compound, symmetry, method, result
Rh₂YSb, No. 11, DFT-r2SCAN, Im ε_inter at ħω = 3 eV 12; Im ε_inter at ħω = 5 eV 9.2
Zr3C2, Fddd, DFT-r2SCAN, Im ε_inter at ħω = 0.5 eV 52; Im ε_inter at ħω = 0.75 eV 28; Im ε_inter at ħω = 1 eV 26; Im ε_inter at ħω = 1.25 eV 20; Im ε_inter at ħω = 1.5 eV 18; Im ε_inter at ħω = 2 eV 14
DyZnGa, P63/mmc, DFT-r2SCAN, Im ε_inter at ħω = 3 eV 11; Im ε_inter at ħω = 5 eV 10
CaPd3Al5, Cmcm, DFT-r2SCAN, Im ε_inter at ħω = 3 eV 10; Im ε_inter at ħω = 5 eV 5.3
Al₂ZnY, No. 63, DFT-r2SCAN, Im ε_inter at ħω = 3 eV 21; Im ε_inter at ħω = 5 eV 6.7
Au₃Ag, No. 194, DFT-r2SCAN, Im ε_inter at ħω = 0.5 eV 70; Im ε_inter at ħω = 0.75 eV 22; Im ε_inter at ħω = 1 eV 9.2; Im ε_inter at ħω = 1.25 eV 4.8; Im ε_inter at ħω = 1.5 eV 3.5; Im ε_inter at ħω = 2 eV 2.6
Au₈Ag₂Ca, No. 12, DFT-r2SCAN, Im ε_inter at ħω = 3 eV 7.4; Im ε_inter at ħω = 5 eV 4.9
VHfSi, No. 129, DFT-r2SCAN, Im ε_inter at ħω = 0.5 eV 43; Im ε_inter at ħω = 0.75 eV 34; Im ε_inter at ħω = 1 eV 31; Im ε_inter at ħω = 1.25 eV 32; Im ε_inter at ħω = 1.5 eV 30; Im ε_inter at ħω = 2 eV 23
PdNi₂Cr, No. 123, DFT-r2SCAN, Im ε_inter at ħω = 0.5 eV 117; Im ε_inter at ħω = 0.75 eV 78; Im ε_inter at ħω = 1 eV 62; Im ε_inter at ħω = 1.25 eV 50; Im ε_inter at ħω = 1.5 eV 41; Im ε_inter at ħω = 2 eV 30
Mg4RuIrGe2, P-6m2, DFT-r2SCAN, Im ε_inter at ħω = 0.5 eV 14; Im ε_inter at ħω = 0.75 eV 13; Im ε_inter at ħω = 1 eV 11; Im ε_inter at ħω = 1.25 eV 21; Im ε_inter at ħω = 1.5 eV 15; Im ε_inter at ħω = 2 eV 13
ZnCu₅Mg₂, No. 123, DFT-r2SCAN, Im ε_inter at ħω = 0.5 eV 60; Im ε_inter at ħω = 0.75 eV 14; Im ε_inter at ħω = 1 eV 5.6; Im ε_inter at ħω = 1.25 eV 2.7; Im ε_inter at ħω = 1.5 eV 1.6; Im ε_inter at ħω = 2 eV 1.1
HfNbN, P3m1, DFT-r2SCAN, Im ε_inter at ħω = 3 eV 16; Im ε_inter at ħω = 5 eV 7.9
Sc₃AsSe₂, No. 12, DFT-r2SCAN, Im ε_inter at ħω = 3 eV 6.4; Im ε_inter at ħω = 5 eV 9.2
AlAu₃Mg, No. 47, DFT-r2SCAN, Im ε_inter at ħω = 0.5 eV 69; Im ε_inter at ħω = 0.75 eV 56; Im ε_inter at ħω = 1 eV 47; Im ε_inter at ħω = 1.25 eV 31; Im ε_inter at ħω = 1.5 eV 20; Im ε_inter at ħω = 2 eV 14
Pd2Zn5, C2/c, DFT-r2SCAN, Im ε_inter at ħω = 3 eV 11; Im ε_inter at ħω = 5 eV 6.1
Ni5SnP, P4/mmm, DFT-r2SCAN, Im ε_inter at ħω = 3 eV 9.4; Im ε_inter at ħω = 5 eV 7.5